Calculated properties

Crystal, Symmetry, System, Theory, Remark, Energy of formation [eV]
WTa4Te10, #8, "neutral Te vacancy defect (site 2 of 10), relative to the pure elements, supercell of 45 atoms", r2SCAN+rVV10, -, 1.52
AlNi2Ti, #194, "neutral Ti vacancy defect, relative to the pure elements, supercell of 32 atoms", MACE-MPA-0 (machine-learned potential), -, 3.40
Ti6CSb2, #189, "neutral N interstitial defect, relative to the pure elements, supercell of 27 atoms", PET-OMat-S (machine-learned potential), -, -1.82
Sc2ZrGaN, P4/mmm, "neutral N interstitial, 40-atom cell, from the pure elements", DFT (PBEsol), -, -1.81
AgSn2Sb3, Cc, "neutral Ag-on-Sn antisite (site 2 of 2), 36-atom cell, from the pure elements", r2SCAN meta-GGA, -, 0.86
CrV5, #65, "neutral vanadium-on-Cr antisite defect, supercell of 24 atoms, under chromium-rich conditions", mBEEF, doubtful: it includes the strain energy of another functional's geometry, -0.16
ordered Hf0.6Zr0.4S0.2Se1.8, #156, "neutral Se vacancy defect (site 8 of 9), relative to the pure elements, supercell of 45 atoms", r2SCAN+D3(BJ), -, 3.83
CaCuAs, P-6m2, "neutral O interstitial, 24-atom cell, from the pure elements", r2SCAN meta-GGA, -, -3.02
CrPdAu2, P4/mmm, "neutral Pd vacancy, 32-atom cell, from the pure elements", DFT (PBEsol), -, 1.56
AlCdCuS3, #8, "neutral Cd vacancy defect, relative to the pure elements, supercell of 36 atoms", r2SCAN meta-GGA, doubtful: it includes the strain energy of another functional's geometry, 2.03
WNbS2Se2, #8, "neutral Cu interstitial defect, relative to the pure elements, supercell of 24 atoms", vdW-DF3-opt1, doubtful: it includes the strain energy of another functional's geometry, -0.30
In3Pt12Ti, #123, "neutral In vacancy defect (site 2 of 2), relative to the pure elements, supercell of 32 atoms", r2SCAN meta-GGA, -, 2.92
Hg2K2SO3Cl4, #11, "neutral S-on-Hg antisite defect (next to 2 Cl), relative to the pure elements, supercell of 24 atoms", HSE06 hybrid DFT, -, 3.35
Al3AgSc4, #47, "neutral Sc vacancy defect (next to 2 Ag and 6 Al), relative to the pure elements, supercell of 32 atoms", r2SCAN meta-GGA, -, 1.49
Ga2Na2GeS6, #43, "neutral Ga vacancy defect, relative to the pure elements, supercell of 44 atoms", r2SCAN meta-GGA, -, 4.29
InAlNSb, P3m1, "neutral N vacancy (next to 1 Al), 32-atom cell, from the pure elements", SevenNet-0 (machine-learned potential), -, 0.66
Ag3Al5, P1, "neutral Al vacancy (site 3 of 5), 32-atom cell, Ag-rich", r2SCAN-L, doubtful: it includes the strain energy of another functional's geometry, 0.63
ordered In0.75Ga0.25As0.875Sb0.125, #8, "neutral Sb-on-In antisite defect (site 3 of 6), relative to the pure elements, supercell of 48 atoms", DFT (PBEsol), -, 1.77
CsKSiH6, F-43m, "neutral Cs vacancy, 72-atom cell, from the pure elements", DFT (PBEsol), -, 3.47
Sn4ZnRu, #140, "neutral Sn-on-Zn antisite defect, relative to the pure elements, supercell of 24 atoms", r2SCAN meta-GGA, -, 1.70
Zr2HfAl4C6, #160, "neutral C vacancy defect (site 4 of 6), relative to the pure elements, supercell of 52 atoms", r2SCAN+SOC, doubtful: it includes the strain energy of another functional's geometry, 2.00
Cd5S2Te3, Imm2, "neutral Te vacancy (site 1 of 2), 30-atom cell, from the pure elements", PET-OMAD-S (machine-learned potential), -, 2.19
Ta2CoAl3, P63/mmc, "neutral Al vacancy, 36-atom cell, from the pure elements", r2SCAN+rVV10, -, 3.31
Mo3TiSe4Te4, #156, "neutral Te-on-Se antisite defect (site 4 of 4), relative to the pure elements, supercell of 36 atoms", SOGGA, doubtful: it includes the strain energy of another functional's geometry, 0.54
zinc-blende AlAs, -, "neutral native As interstitial, supercell of 54 atoms, under aluminum-rich conditions", PET-OMat-S+D3(BJ) (machine-learned potential), -, 4.33
PdNi2Ge2Si, P4mm, "neutral Ge vacancy (next to 4 Ni, 4 Pd and 1 Si), 24-atom cell, from the pure elements", DFT (PBEsol), -, 0.17
InCa4Sb, #123, "neutral In vacancy defect, relative to the pure elements, supercell of 24 atoms", SevenNet-0 (machine-learned potential), -, 1.68
MnLiPO5, #2, "neutral O vacancy defect (site 4 of 5), relative to the pure elements, supercell of 32 atoms", r2SCAN meta-GGA, -, 2.80
IrRu4, #166, "neutral Ir vacancy defect, supercell of 35 atoms, under ruthenium-rich conditions", HSE06 hybrid DFT, doubtful: it includes the strain energy of another functional's geometry, 3.41
Ni2AuGa, P4/mmm, "neutral Au-on-Ni antisite, 32-atom cell, from the pure elements", r2SCAN meta-GGA, -, 0.53
Ti2TaHfSe8, #8, "neutral H interstitial defect, relative to the pure elements, supercell of 36 atoms", r2SCAN+D3(BJ), -, 0.98
Ta2Mo2S3Se5, P3m1, "neutral S-on-Se antisite (site 1 of 5), 48-atom cell, from the pure elements", rVV10, -, -0.53